First-principles data

## AuTeI (001) (space group P2₁/c), 10.7 Å film
PET-OMat-S (machine-learned potential) results
surface formation energy: 0.1 J/m2

## rocksalt titanium mononitride (space group Fm3̄m), B_N center, 1 in 16
PBEsol results
electronic DOS in a window of about ±0.4 eV centered on the Fermi energy: 0.396 states/eV per atom